Simulation summary

Within a mean-field microkinetic model on optB88-vdW//rev-vdW-DF2 (worse than guessing on published processes), thermal ALD cycle Pt(CH₂CHCH₂)₂/purge/O₂/purge/H₂/purge for Pt growth on Pt(111) (doses: 10 Pa for 2 s then 100 Pa for 10 s then 100 Pa for 10 s, with 5 s purges) (remark: this model missed its lab check; the precursor already loosens a ligand as it lands; the model has no sink for the precursor's carbon, so any that stays limits growth; unlimited, CVD-like growth from an endless supply of gas, with solid C favoured) is found to have a net per-cycle Pt growth at 100 °C of 92 atoms/nm², a net per-cycle Pt growth at 200 °C of 18000 atoms/nm², a net per-cycle Pt growth at 300 °C of 13 atoms/nm² and a net per-cycle Pt growth at 400 °C of 78 atoms/nm².